First-principles data

crystal & space group & functional & remark & result \\
\hline
OsCaNaSiO$_6$ & P2$_1$ & HSE & - & largest atomic moment 1.30 μB; magnetisation 0.00 T; lead of parallel spins over the best other order -59 meV per magnetic atom \\
V$_2$SiO$_4$ & Pnma & r2SCAN+U & the magnetic order is undecided & largest atomic moment 2.27 μB; magnetisation 0.00 T; lead of parallel spins over the best other order -66.8 meV per magnetic atom \\
IrNiCl$_5$ & Fddd & r2SCAN+U+rVV10 & the magnetic order is undecided & largest atomic moment 1.65 μB; magnetisation 0.16 T; lead of parallel spins over the best other order 0.0 meV per magnetic atom \\
MnZn$_3$PrN$_4$ & I4/m & r²SCAN & 4f moments left out & largest atomic moment 3.24 μB; magnetisation 0.42 T; size of the spin polarisation at Fermi level 71 %; lead of parallel spins over the best other order 6 meV per magnetic atom \\
MoScO$_2$ & P$\bar{1}$ & r²SCAN & - & largest atomic moment 0.68 μB; magnetisation 0.00 T; size of the spin polarisation at Fermi level 0.00 % \\
NiMnCrNbTi & P4mm & r²SCAN & - & largest atomic moment 3.41 μB; magnetisation 0.06 T; size of the spin polarisation at Fermi level 1 % \\
CoBiSrSbO$_6$ & Pbca & r2SCAN+U & - & largest atomic moment 2.45 μB; magnetisation 0.00 T; lead of parallel spins over the best other order -7 meV per magnetic atom \\
MnGeSi$_2$N$_5$ & P2$_1$/m & r²SCAN & - & largest atomic moment 3.18 μB; magnetisation 0.00 T; lead of parallel spins over the best other order -101 meV per magnetic atom \\
FeNdTe$_3$ & Pnma & HSE06+D3 & 4f moments left out & largest atomic moment 3.31 μB; magnetisation 0.28 T \\
Be$_4$Pd$_3$Co$_2$ & I4/mmm & r²SCAN & the magnetic order is undecided & largest atomic moment 1.80 μB; magnetisation 0.40 T; size of the spin polarisation at Fermi level 44 %; lead of parallel spins over the best other order 0.0 meV per magnetic atom \\
Ni$_4$Co$_5$MgY$_2$ & R3m & GGA-PBEsol & the magnetic order is undecided & largest atomic moment 1.45 μB; magnetisation 0.00 T; size of the spin polarisation at Fermi level 0.00 %; lead of parallel spins over the best other order -3 meV per magnetic atom \\
VRuO$_5$ & P4/nmm & r2SCAN+rVV10 & - & largest atomic moment 0.31 μB; magnetisation 0.10 T; size of the spin polarisation at Fermi level 59 %; lead of parallel spins over the best other order 7 meV per magnetic atom \\